Formula & Symmetry & Case & Theory & Distance from the Ir atom to its nearest neighbour, O (charge +3) [Å] & Displacement of the Ir atom from the lattice site (charge +3) [Å] & Distance from the Ir atom to its nearest neighbour, O (charge +2) [Å] & Displacement of the Ir atom from the lattice site (charge +2) [Å] & Distance from the Ir atom to its nearest neighbour, O (charge +1) [Å] & Displacement of the Ir atom from the lattice site (charge +1) [Å] \\
\hline
Zn$_2$SnO$_4$ (zinc orthostannate) & P4$_1$22 & iridium replacing zinc, site 4a, first coordination shell 6 × O, average site–O distance 2.13 Å & HSE06 & 1.92 & 0.08 & 1.98 & 0.10 & 2.06 & 0.12 \\